Computed values

[r2SCAN] hexagonal La3Ir2In4 (P-6): orbital-resolved DOS at EF for La 5d (eV⁻¹ per La atom) = 0.57, orbital-resolved DOS at EF for La 4f (eV⁻¹ per La atom) = 0.073, orbital-resolved DOS at EF for Ir 5d (eV⁻¹ per Ir atom) = 0.34, orbital-resolved DOS at EF for In 5s (eV⁻¹ per In atom) = 0.026, orbital-resolved DOS at EF for In 5p (eV⁻¹ per In atom) = 0.46
[r2SCAN] trigonal Li5Zn2Al2 (P-3m1): orbital-resolved DOS at EF for Zn 3d (eV⁻¹ per Zn atom) = 0.007, orbital-resolved DOS at EF for Al 3p (eV⁻¹ per Al atom) = 0.59
[r2SCAN] tetragonal LaNiRhGa2 (P4/nmm): orbital-resolved DOS at EF for La 5d (eV⁻¹ per La atom) = 0.69, orbital-resolved DOS at EF for La 4f (eV⁻¹ per La atom) = 0.087, orbital-resolved DOS at EF for Ni 3d (eV⁻¹ per Ni atom) = 0.62, orbital-resolved DOS at EF for Rh 4d (eV⁻¹ per Rh atom) = 0.53, orbital-resolved DOS at EF for Ga 4s (eV⁻¹ per Ga atom) = 0.060, orbital-resolved DOS at EF for Ga 4p (eV⁻¹ per Ga atom) = 0.49
[r2SCAN] tetragonal PtBe12 (I4/mmm): orbital-resolved DOS at EF for Pt 5d (eV⁻¹ per Pt atom) = 0.18
[r2SCAN] La2GeSi (Cmc21): orbital-resolved DOS at EF for La 5d (eV⁻¹ per La atom) = 0.90, orbital-resolved DOS at EF for La 4f (eV⁻¹ per La atom) = 0.082, orbital-resolved DOS at EF for Ge 4s (eV⁻¹ per Ge atom) = 0.013, orbital-resolved DOS at EF for Ge 4p (eV⁻¹ per Ge atom) = 0.23, orbital-resolved DOS at EF for Si 3p (eV⁻¹ per Si atom) = 0.24
[r2SCAN] cubic MoFe4Ir (F-43m): orbital-resolved DOS at EF for Mo 4d (eV⁻¹ per Mo atom) = 1.08, orbital-resolved DOS at EF for Fe 3d (eV⁻¹ per Fe atom) = 0.61, orbital-resolved DOS at EF for Ir 5d (eV⁻¹ per Ir atom) = 0.73
[r2SCAN] orthorhombic MgRuP (Pnma): orbital-resolved DOS at EF for Ru 4d (eV⁻¹ per Ru atom) = 0.73, orbital-resolved DOS at EF for P 3p (eV⁻¹ per P atom) = 0.27
[r2SCAN] tetragonal ZrV (P4/nmm): orbital-resolved DOS at EF for Zr 4d (eV⁻¹ per Zr atom) = 0.94, orbital-resolved DOS at EF for V 3d (eV⁻¹ per V atom) = 0.58